Crystal & Symmetry & System & Theory & Remark & Result \\
\hline
SiH$_{2}$Cl$_{2}$ on the Si-terminated CoSi$_{2}$(111) surface with a precoverage of 4.0 Cp per nm² & - & 1.49 nm² cell & rev-vdW-DF2 & this method missed its lab check on clean surfaces; the layer has a lower arrangement that the search missed & adsorption energy ΔE$_{ads}$ (exothermic negative) -0.43 eV \\
non-crystalline In–Ga–Zn oxide with [In]:[Ga]:[Zn] = 4:1:1 & - & O atom (bonded to 4 In; 3.26 Å from the defect) at interstitial H (charge -1; as H on metal; nearest metals In at 1.8 Å, Zn at 2.0 Å, In at 2.6 Å, Ga at 3.0 Å and Ga at 3.2 Å) & r2SCAN & such values missed their lab check; a learned potential made the glass; usually not the lowest form at this charge; the sign means little, as η is near 1 & oxygen-17 quadrupolar coupling C_Q 1.92 MHz; EFG asymmetry parameter η 0.97 \\
diamond cubic Si & Fd-3m & B on Si's site next to Se on Si's site, charge 0, spin 1/2, about Cs symmetry, nucleus: B with 3 Si at 2.07 Å and 1 Se at 2.38 Å, part of the defect, 4.1 Å from the atom with the most spin & HSE06 & probably depends on the cell's size; in a test radical the isotropic part was over 25% off the all-electron value & smallest-magnitude principal value of the ¹¹B hyperfine tensor 2.59 MHz; principal ¹¹B hyperfine coupling constant with the second-largest absolute value 2.59 MHz; ¹¹B principal hyperfine component A$_{zz}$ (largest in magnitude) 16.6 MHz; core-polarization contribution to the ¹¹B isotropic hyperfine coupling constant -6.31 MHz \\
cubic WN & Pm$\bar{3}$m, No. 221 & migration of the oxygen interstitial, at rest O takes a site of N and pushes that atom out, under 1 bar of O2, as if the solution stayed dilute and no compound formed & r²SCAN+rVV10 + harmonic transition-state theory on rescaled r²SCAN geometries and vibrations & not checked against measurements; the lowest interstitial has a host atom off its site, which may take a high barrier to reach; in the undisturbed crystal it would dissolve less, bind to vacancies much more strongly and perhaps move faster; one hop wasn't confirmed by a DFT saddle, so a barrier may be higher; a lower path may have been missed; reaching this path from the most stable site may cost more; beyond the dilute limit, so only a formal value & log10 permeability in atoms/(m·s) at 100 °C -30.9; log10 permeability in atoms/(m·s) at 400 °C -9.2; log10 permeability in atoms/(m·s) at 800 °C 0.9 \\
4H-SiC & - & pair made of a silicon antisite on the carbon site and the oxygen interstitial (Si$_{\mathrm{C}}$–O$_{\mathrm{i}}$), 4H polytype, charge -1, spin 1/2, on the hexagonal site of C, about Cs symmetry, nucleus: Si with 4 C at 1.88 to 1.89 Å, 4.89 Å from the atom with the most spin & PBEsol on HSE06 geometries & this charge is never the stable one & Voronoi spin population of the atom 0.019 electrons \\
I-modified Cu(111) (4.6 I nm⁻² added to the bare surface) & - & recoil ejection of CuI from the surface, kick along the outward normal to the group CuI as a whole with ligands that it shared with its neighbours, which has 9 Cu-Cu and 2 I-Cu bonds to the surface and whose Cu lies 2.22 Å below the highest atom, 0.66 nm² cell at 0 K, one trajectory after a recoil of 6.109 eV & r²SCAN molecular dynamics & - & kinetic energy of the CuI centre-of-mass motion normal to the surface after 22.85 fs 5.51 eV; kinetic energy of the CuI centre-of-mass motion normal to the surface after 46 fs 4.76 eV; kinetic energy of the CuI centre-of-mass motion normal to the surface after 65.97 fs 4.14 eV; kinetic energy of the CuI centre-of-mass motion normal to the surface after 91.13 fs 3.42 eV; kinetic energy of the CuI centre-of-mass motion normal to the surface after 124.14 fs 2.71 eV; kinetic energy of the CuI centre-of-mass motion normal to the surface after 150.96 fs 2.31 eV \\
aqueous-phase [Cu(C$_{4}$H$_{4}$O$_{5}$)(H$_{2}$O)$_{3}$]− & - & roughly seesaw, singlet, ligand bound by 1 carboxyl O, protonated at alcohol O; ligand, in any protonation state: L-malate & B3LYP-D4/C-PCM with no outer waters & - & O–H bond length of the H with the most positive partial charge 0.972 Å; vibrational ZPE 416.4 kJ/mol; coordination number of the Cu center 4 \\
excess Ag atom in non-crystalline Ni$_{55}$W$_{45}$ & - & relaxed from the largest voids, mean over sites & RPBE on r²SCAN geometries & not checked against measurements; a learned potential made the glass & dissolution energy relative to bulk Ag 1.54 eV \\
the reaction CH3* → CH2* + H* on Ir(100) & - & - & harmonic transition-state theory on optB88-vdW//rev-vdW-DF2 & the same calculation in rev-vdW-DF2 missed its lab check on barriers & log10 of the forward rate constant in s⁻¹ at 200 °C 12.0; log10 of the forward rate constant in s⁻¹ at 300 °C 12.2; log10 of the forward rate constant in s⁻¹ at 400 °C 12.4; log10 of the reverse reaction rate per site in s⁻¹ at unit coverages and 300 °C 8.2 \\
monoclinic HfO$_{2}$ & P2$_{1}$/c, No. 14 & pair made of a carbon-for-oxygen substitution and a tungsten-for-hafnium substitution (C$_{\mathrm{O}}$–W$_{\mathrm{Hf}}$), charge +1, spin 1/2, on the O site with 4 Hf at a mean 2.20 Å, about C1 symmetry, nucleus: Hf with 6 O at 2.03 to 2.23 Å and 1 C at 2.44 Å, 2.44 Å from the atom with the most spin & HSE06 & hardly checked against measurements for such a metal; this charge is never the stable one; the isotropic part lacks core polarization & smallest-magnitude principal value of the ¹⁷⁷Hf hyperfine tensor 31.2 MHz; ¹⁷⁷Hf HFC principal value A$_{ii}$ (second largest in magnitude) 32.2 MHz; ¹⁷⁷Hf principal hyperfine coupling constant (largest in magnitude) 56.0 MHz \\
bare Pd(111) substrate & - & ordered monolayer of the amine C18H39N (R-NH2 → RNH2*, R = octadecyl), 4.36 molecules per nm², 2 per cell & optB88-vdW on rev-vdW-DF2 geometries & not checked against measurements; r2SCAN+rVV10's magnetism here may be an artefact & ΔE$_{rxn}$ per molecule (vs uncoated surface + gas, negative if favourable) -2.98 eV \\
layer of N adatoms on Sc-terminated ScSi(010) & - & axes c < a < b, 10.3 N atoms/nm² & rev-vdW-DF2 & this method missed its lab check on pure metals & ⟨E$_{ads}$⟩ per N, reference NH$_{3}$(g) − 3/2 H$_{2}$(g), negative if exothermic -0.46 eV \\